{"formula": "Sn2O(SO4)", "sg": "P-42_1c", "xc": "r2SCAN meta-GGA", "maximum longitudinal piezoelectric stress coefficient [C/m²]": 0.08, "largest longitudinal piezoelectric modulus d [pC/N]": 2.1, "largest shear piezoelectric strain coefficient [pC/N]": 9.0, "absolute hydrostatic piezoelectric constant dh [pC/N]": 0.0, "maximum g33 over all directions [mV m/N]": 14.1, "highest thickness coupling coefficient k_t² [%]": 0.1}
{"formula": "CoGa2S4", "sg": "I-42m", "case": "at 600 K", "xc": "r2SCAN meta-GGA", "median free path of the heat carriers [nm]": 67, "median phonon group velocity (heat-carrying modes) [km s⁻¹]": 2.7, "median lifetime of heat-carrying phonons [ps]": 18}
{"formula": "Sr2MnAs2", "sg": "Ibam", "xc": "r2SCAN+rVV10", "strontium phonon band centre [cm^-1]": 109, "manganese phonon band centre [cm^-1]": 176, "arsenic phonon band centre [cm^-1]": 138}
{"formula": "WMo2Se6", "sg": "P3m1", "xc": "r2SCAN and r2SCAN+rVV10", "highest polar LO phonon frequency [cm^-1]": 355}